Calculations on the initial uptake of bis(cyclopentadienyl)ruthenium with no inhibitor on clean Ru(0001) versus clean amorphous Al2O3 (gas-phase precursor at a pressure of 10 Pa) with transition-state theory on r²SCAN+rVV10 (no better than guessing on published processes) (remark: this method missed its lab check on sticking probabilities; first steps on ideal surfaces, not a film's selectivity; one patch of a glass that a learned potential made; the limits are for a further step that takes 1 s or no time; this approach missed its lab check on selectivity; uptake on Ru(0001) may be too high; uptake on bare Al2O3 may be too low) yield a lower limit of log10 of the uptake rate on Ru(0001) divided by that on uncovered Al2O3 at 250 °C of 17.6, a lower limit of log10 of the uptake rate on Ru(0001) divided by that on uncovered Al2O3 at 350 °C of 15.2, a log10 uptake-rate ratio Ru(0001) / bare Al2O3, upper limit, at 250 °C of 20.5 and a log10 uptake-rate ratio Ru(0001) / bare Al2O3, upper limit, at 350 °C of 19.9.